Formula, Space group, Case, Method, Remark, Result
wurtzite aluminum nitride, -, "Ge-on-N substitution (Ge_N), charge +2, spin 3/2, about C3v symmetry, nucleus: N with 4 Al at 1.84 to 1.90 Å, 3.37 Å from the atom with the most spin, mean of 3 alike", HSE, -, principal ¹⁴N hyperfine value (smallest in size) 1.52 MHz; principal ¹⁴N hyperfine value (middle in size) 1.53 MHz; principal ¹⁴N hyperfine value (largest in size) 4.25 MHz; core-polarization part of the isotropic ¹⁴N hyperfine coupling -0.79 MHz
amorphous Al2O3 with 7.2 F per nm², -, "ligand transfer F* + HCl → Cl* + HF, which hands Cl to a top Al atom (originally bonded to 2 O and 2 F), 1.11 nm² cell", r2SCAN+rVV10, "one patch of a glass that a learned potential made; the surface is metastable, as it has a lower form", Cl-Al distance at the transition state (a bond that the reaction forms) 2.42 Å; H-F distance at the transition state (a bond that the reaction forms) 1.18 Å; H-Cl distance at the transition state (a bond that the reaction breaks) 1.53 Å; F-Al distance at the transition state (a bond that the reaction breaks) 1.80 Å; lower bound on the transition state's imaginary frequency 321 cm-1
"Sn-doped InGaZnO4 (R3m, 6.25% of Zn sites, 7.7×10²⁰ cm⁻³)", -, "crystal with Ga and Zn in separate layers, periodic array of neutral dopants, at the undoped r2SCAN lattice, no spin-orbit coupling", r²SCAN, "not checked against measurements; its carriers just fill a band of the ordered array, and might be free in a random alloy", calculated change in the band gap on doping (between the host-like band edges) -0.102 eV
α-quartz silicon dioxide, P3_221, "Cr-on-Si substitution (Cr_Si), net spin 3 μB at charge -1 and 4 μB at charge -2, in a metastable form at charge -2", DD-r2SCAN, "such barriers missed their lab check, and real ones can be far lower", classical capture barrier from the configuration-coordinate curves (electron capture at charge -1) 0.00 eV; Marcus capture barrier (electron capture at charge -1) 0.00 eV
shorted metal-ferroelectric-metal structure of Pca2_1 ZrO2(111) with N-terminated WN(0001) as top and bottom electrodes, -, "6 cation planes thick, NiAs-type WN strained to fit the film, abrupt single-domain model, polarization counted from cubic fluorite", TASK on r2SCAN+rVV10 geometries, not checked against measurements; an electrode reconstructed, out-of-plane electric field in the film (negative if it opposes the polarization) -7.1 MV/cm
otherwise hydrogen-terminated Ge(110) surface, -, "band of the S-H stretch of SH bonded to Ge (one mode per cell) at the reacting site after the step H2S(g) → SH* + H* (at two bonded surface atoms (bare Ge and bare Ge)), 1.4 nm² cell", rev-vdW-DF2, the product may have lower forms, harmonic wavenumber 2541 cm-1
zinc-blende gallium(III) arsenide, F-43m, "H in an interstitial position (H_i), charge 0, spin 1/2, about C3v symmetry, nucleus: As with 4 Ga at 2.43 to 2.45 Å, 4.58 Å from the atom with the most spin, mean of 3 alike", DD-PBE0 on HSE06 geometries, this charge is never the stable one, quadrupole coupling eQVzz/h of ⁷⁵As -12.9 MHz; net spin on the atom (in its Voronoi cell) 0.029 electrons
cyclo[CH(O)CHCHCHCH](ads) → CHCHCHCHCHO(ads) on Ru(0001), -, -, harmonic transition-state theory on r2SCAN+rVV10//rev-vdW-DF2, the same calculation in rev-vdW-DF2 missed its lab check on barriers, log10 of the forward rate constant in s⁻¹ (200 °C) 7.0; log10 of the forward rate constant in s⁻¹ (300 °C) 8.0; log10 of the forward rate constant in s⁻¹ (400 °C) 8.8; log10 of the backward rate constant in s⁻¹ (300 °C) 1.2